Simulation summary

DD-RSH-CAM gives Cr on Ge's site in zinc-blende GeSi (F-43m) (remark: unreliable, as a larger cell changes the relaxation energy greatly; this method missed its lab check on levels) a mean phonon energy (hole capture at charge -1) of 26 meV. HSE predicts that a Ce-on-Pb substitution in Pb2ZrTiO6 (PZT 50/50) (R3m, rhombohedral) (substitutional site 3a, coordination number 9 with O ligands, mean bond length at the site 2.77 Å) (remark: a further charge may be stable; not checked against measurements) has a highest stable charge of 2 e and a lowest stable charge of 0.00 e. r2SCAN+rVV10 gives a Pca2_1 ZrO2 (110) slab in vacuum (3 cation layers) (polar c axis, bare surfaces) (remark: not checked against measurements; the film left that phase as it relaxed, and what it became depends on the search) an effective coordination number in cation layer 1 (counted from the surface, mean of both faces) of 4.9 and an effective coordination number in cation layer 2 (counted from the surface, mean of both faces) of 5.8. HSE06 + Boltzmann transport with a constant mean free path predicts that NbIrSi (Pnma) (r2SCAN-relaxed structure, b < a < c) (remark: the same calculation in r2SCAN missed its lab check; a component's sign depends on the scattering that is assumed) has an ordinary weak-field Hall coefficient at 295 K (negative if electron-like) (field along a) of -2.34 ×10⁻¹⁰ m³/C, an ordinary weak-field Hall coefficient at 295 K (negative if electron-like) (field along b) of 0.340 ×10⁻¹⁰ m³/C, an ordinary weak-field Hall coefficient at 295 K (negative if electron-like) (field along c) of -13.2 ×10⁻¹⁰ m³/C and an ordinary weak-field Hall coefficient at 295 K (negative if electron-like) (averaged over directions) of -5.05 ×10⁻¹⁰ m³/C. r2SCAN (VASP) predicts that substitutional As on the Si site at the (6,2) double Shockley stacking fault on the (0001) plane in SiC (silicon carbide) (P63mc) (4H, Zhdanov sequence running toward the Si face, q = +1, with respect to the same defect at the bulk cubic site on the polar fault's low-energy side) (remark: not checked against measurements; uncertain by about 0.01 eV from the potential step across the fault) has a site energy (0.9 Å from the fault's middle towards the anion face, in cubic stacking) of 0.088 eV, a site energy (1.6 Å from the fault's middle towards the cation face, in cubic stacking) of 0.153 eV, a site energy (3.5 Å from the fault's middle towards the anion face, in cubic stacking) of 0.023 eV, a site energy (4.1 Å from the fault's middle towards the cation face, in cubic stacking) of 0.221 eV and a site energy (13.5 Å from the fault's middle towards the anion face, in hexagonal stacking) of 0.001 eV. r²SCAN predicts that Al replacing Si in the W(110) / a-SiO2 / W(110) stack with 1.8 O atoms per nm² in excess (in amorphous SiO2, 9.5 Å from the outermost electrode layer at interface 1, site with 4 O nearest neighbours, areal density 8.8×10¹³ cm⁻²) (remark: one site in one model) has a charge state at the electrode's Fermi level of -1 e, a number of Bader electrons that the electrode gains from the defect of -0.39, a Bader charge of the Al atom of 2.59 e and a length of the Al atom's shortest bond, to O of 1.73 Å. scalar-relativistic MP2 gives the isolated neutral V–Co diatomic system (lowest state found, E(AB) − E(A) − E(B)) (remark: not checked against measurements) an interaction energy (0.25 Å apart) of 6924.9 eV, an interaction energy (0.3 Å apart) of 4432.9 eV, an interaction energy (0.4 Å apart) of 2116.4 eV, an interaction energy (0.45 Å apart) of 1535.7 eV, an interaction energy (0.5 Å apart) of 1076.8 eV and an interaction energy (0.6 Å apart) of 539.3 eV. HSE gives a v_O-B_Si pair in α-quartz silica (P3221) (most favourable atomic arrangement for each defect charge) (remark: the supercell may bias an open shell's anisotropy; not checked against measurements) a change in formation energy at a hydrostatic volume change of -1.5% (charge 0) of -29 meV, a change in formation energy at a hydrostatic volume change of +1.5% (charge 0) of 28 meV, a change in formation energy at -2% biaxial strain in the (001) plane (charge 0) of -93 meV, a change in formation energy at +2% biaxial strain in the (001) plane (charge 0) of 64 meV, a change in formation energy at -1% strain under uniaxial stress along [100] in the most favourable orientation (charge 0) of -37 meV and a change in formation energy at +1% strain under uniaxial stress along [100] in the most favourable orientation (charge 0) of -1 meV. RPBE//r2SCAN+rVV10 gives the removal of one surface atom as AlF3(g) on otherwise bare amorphous Al2O3 slab carrying 9.9 adsorbed HF per nm² (lateral cell area of 1.11 nm²) (remark: not checked against measurements; a rebuilt layer, which a real surface needn't reach; an upper bound; one patch of a glass that a learned potential made; the slab may be too thin) a removal energy (at the easiest site found, with any ligands taken from the surface) of 3.05 eV. r2SCAN+rVV10 predicts that BuSH adsorbed on fluorinated monoclinic HfO2(-111), with 18.3 F per nm² (associative (non-dissociative) adsorption at 0.76 nm⁻²) (remark: the surface is metastable, as it has a lower form; a bond of the surface opens) has a deformation energy of the surface of 0.51 eV, a deformation energy of the adsorbate of 0.06 eV, an interaction energy of the deformed adsorbate and surface of -1.61 eV and a nonlocal dispersion term of the adsorption energy of -0.42 eV. CCSD(T)//ωB97X-D3(BJ) gives the gas-phase dissociative ionization e⁻ + dmamp → (CH3)2NCH2C(O)CH3⁺ + CH3 + 2 e⁻ (parent molecule: 1-dimethylamino-2-methyl-2-propoxyl radical) (remark: not checked against measurements) a thermochemical threshold energy at 0 K of 7.83 eV. transition-state theory on optB88-vdW//r2SCAN+rVV10 gives the reaction O-[C3H9Si]* + Ru(EtCp)2 → O-Ru(EtCp)* + [C3H9Si]EtCp (Ru(EtCp)2 = bis(ethylcyclopentadienyl)ruthenium) at a full inhibitor layer of (dimethylamino)trimethylsilane (bound by SiMe3(NMe2) + H* → SiC3H9* + C2H7N; 2.5 per nm²) on amorphous RuO2 film on Ru(0001) bearing 3.8 OH/nm² (model of the native oxide on Ru) (10 Pa gas pressure, 1.57 nm² cell) (remark: not checked against measurements; from a constrained structure, not a true saddle; its electronic state is in doubt; one patch of a glass that a learned potential made; the final products' energy is unknown; with estimated vibrations) a log10 of the net rate per site in s⁻¹, ignoring competing reactions (150 °C) of -43.1, a log10 of the net rate per site in s⁻¹, ignoring competing reactions (250 °C) of -35.2 and a log10 of the net rate per site in s⁻¹, ignoring competing reactions (350 °C) of -29.8. r²SCAN predicts that SiGe (F-43m) with B on 6.25% of the Si sites (1.5×10²¹ cm⁻³) (ordered alloy, periodic array of neutral dopants, at the undoped r2SCAN lattice, no spin-orbit coupling) (remark: not checked against measurements) has an energy of the conduction valley at L relative to the band edge (undoped host) of 0.421 eV and a change on doping in the energy of the conduction valley at L relative to the band edge of -0.048 eV. rev-vdW-DF2 gives the band of the antisymmetric N-H stretch of NH2 bonded to Si (one mode per cell) at the reacting site after the step Mo(CO)6 → Mo(CO)5* + CO on β-Si3N4(0001) with 6.0 NH2 and 6.0 NH per nm² (1.5 nm² cell) (remark: the product may have lower forms) a mean length of the stretching bonds of 1.022 Å. HSE06-D3(BJ)//r2SCAN+rVV10 predicts that the reaction Ge-H* + GeCl4 → Ge-Cl* + GeHCl3 on 2×1-reconstructed Ge(100) with both atoms of each dimer terminated by one H apiece (lateral cell area: 1.28 nm²) (remark: r2SCAN+rVV10 missed its lab check on barriers) has an activation barrier (from the adsorbed state) of 1.19 eV and a transition-state energy (relative to the separated reactants) of 0.66 eV. r2SCAN+rVV10 with spin–orbit coupling gives a vacant Sn site in a free-standing single puckered layer of SnS (remark: one charge is never the lowest in HSE06 (negative U); such values missed their lab check) a transition level above valence band (-1/-2) of 0.82 eV, a transition level below conduction band (-1/-2) of 0.96 eV and a transition level relative to the vacuum level (-1/-2) of -4.14 eV. GGA-PBEsol predicts that rutile-structured TiO2 with 2 scandium substituted for titanium and 1 missing oxygen atom per 8 formula units ((110) epilayer, +2% biaxial strain, most stable atomic arrangement identified, sp. gr. Cm) (remark: not checked against measurements; for one orientation of the dopants) has a lowest zone-center optical phonon (23-atom cell, no LO-TO splitting) of 48 cm-1 and a highest zone-center optical phonon (23-atom cell, no LO-TO splitting) of 795 cm-1. ωB97X-D3(BJ) gives the prereaction complex for the ligand exchange TaF5(g) + SiH2I2(g) → TaF4I(g) + SiH2FI(g) (spin multiplicity 1) a Si-F distance (bond that the reaction forms) of 2.91 Å and a Si-F Mayer bond order (bond that the reaction forms) of 0.04. RPBE//r2SCAN+rVV10 gives the etch step (*Si)2Si(OH)2 + H2O(g) + H2O(g) → (*Si)Si(OH)3 + *SiH + H2O(g) (H2O breaking the Si-Si back bond, with a second H2O as the proton's relay; once the site has reacted with 1 H2O) on Si(111) with one H bonded to every outermost Si atom (lateral cell area of 1.15 nm²) (remark: r2SCAN+rVV10 missed its lab check on barriers; a higher saddle may lie on the way; other bonds change too) an activation barrier (from an intermediate) of 1.86 eV, a transition-state energy (relative to the separated reactants) of 1.43 eV and a reverse barrier (from an intermediate) of 1.59 eV. HSE06 + Boltzmann transport with a constant mean free path predicts that YIrGe2 (Immm) (r²SCAN geometry, a < b < c setting) (remark: the same calculation in r2SCAN missed its lab check; so anisotropic that a polycrystal's value can lie far from the mean) has an apparent carrier density from the size of the mean Hall coefficient at 295 K of 1.70 ×10²² cm⁻³ and a Hall mobility at 295 K per nm of mean free path of 1.40 cm²/(V s). LAK on r2SCAN geometries gives an O atom (bonded to 3 In at 2.11 to 2.14 Å) in a-In–Ga–Zn–O with cation ratio In:Ga:Zn = 5:1:3 (pristine, quenched model 2) (remark: such values missed their lab check; a learned potential made the glass) a quadrupole coupling C_Q of ¹⁷O of 4.24 MHz. transition-state theory on rev-vdW-DF2//r2SCAN+rVV10 gives the reaction SiMe3Cl → C3H8ClSi* + H* (by C-H scission; SiMe3Cl = chlorotrimethylsilane) on clean (110) surface of tungsten (10 Pa gas pressure, 1.13 nm² cell) (remark: this method missed its lab check on sticking probabilities; with estimated vibrations) a Arrhenius activation energy of the reaction from the adsorbed state (250 °C) of 0.44 eV, a log10 of the rate constant of the reaction from the adsorbed state in s⁻¹ (250 °C) of 7.9, a log10 of the reverse rate constant in s⁻¹ (250 °C) of 2.0 and a log10 of the reaction probability per collision (250 °C) of -2.5. r2SCAN-D4//ωB97X-D3(BJ) predicts that gaseous LaI2⁻ (singlet, anion of: lanthanum diiodide) has an electronic energy of the triplet relative to the singlet of 0.06 eV. DFT-LDA gives tetragonal (P42/nmc) HfO2 with Sc on 6.25% of the cation sites, compensating vacancies on 1.56% of the O sites and uncompensated vacancies on 1.56% of the O sites (stress-free, one quasi-random Hf30Sc2O62 cell) (remark: not checked against measurements; the tetragonal cell is distorted, and is tetragonal only on average) a mean optical permittivity of 5.37. LAK on r2SCAN geometries gives a Ga atom (bonded to 3 O; to 4 O without the defect; 1.74 Å from the defect) at an O vacancy (charge 0; the missing O was bonded to 2 In and 1 Ga; nearest metals In at 1.7 Å, Ga at 1.7 Å, In at 1.8 Å, Zn at 3.4 Å and In at 3.8 Å) in low-density a-InGaZnO4 model with ρ = 4.75 g·cm⁻³ (remark: such values missed their lab check; a learned potential made the glass) a quadrupole coupling C_Q of ⁷¹Ga of 20.6 MHz. r2SCAN+rVV10 gives the reaction Cl* + H* → HCl(g) (recombinative desorption) at the two atoms of one dimer (Si-Cl and Si-H) on otherwise bare Si(001)-(2×1) with one Sb atom immediately beneath the site (2.36 nm² slab cell) (remark: this method missed its lab check on barriers; a lower path may exist; no saddle was found) an activation barrier of 2.96 eV. rev-vdW-DF2//r2SCAN+rVV10 gives the reaction HfCl4 → HfCl3* + Cl* on clean (111) surface of copper (lateral cell area: 0.88 nm²) (remark: r2SCAN+rVV10 missed its lab check on barriers) an activation barrier (from the adsorbed state) of 0.08 eV and a transition-state energy (relative to the separated reactants) of -0.64 eV. RPBE//rev-vdW-DF2 gives the reaction C2* → 2 C* on Si-terminated PtSi(011) (axes b < a < c) (remark: not checked against measurements) a reaction energy (each species adsorbed separately) of 1.75 eV. ωB97X-D3(BJ) gives gaseous Li(OH) (name: hydroxolithium) a Hirshfeld charge on the Li atom of 0.58 e and a Hirshfeld charge on the hydroxo ligand of -0.58 e. LAK on r2SCAN geometries gives an O atom (neighbours Ga at 1.89 Å (which has 3 O), Zn at 1.93 Å (4 O), In at 2.11 Å (5 O); 3.18 Å from the defect) at an O vacancy (charge 0; the missing O was bonded to 2 In, 1 Ga and 1 Zn; nearest metals Zn at 1.7 Å, Ga at 1.7 Å, In at 2.6 Å, In at 3.0 Å and In at 3.7 Å) in amorphous In-Ga-Zn oxide (In:Ga:Zn = 3:2:1) (remark: such values missed their lab check; a learned potential made the glass) a quadrupole coupling C_Q of ¹⁷O of 5.13 MHz and a field-gradient asymmetry η of 0.73. HSE predicts that Sb on B's site in Al7BN8 (Cm) (an ordered alloy) (remark: this charge state isn't settled) has a distance from the Sb atom to its nearest neighbour, N (charge -4) of 2.12 Å and a displacement of the Sb atom from the lattice site (charge -4) of 0.12 Å. optB88-vdW//rev-vdW-DF2 predicts that the bond scission of adsorbed Al(CH3O)(CH3) that gives Al(CH3O)* and CH3* on the Al-terminated (110) surface of Al3Ta (remark: the same calculation in rev-vdW-DF2 missed its lab check) has an activation barrier from the adsorbed reactant of 1.03 eV.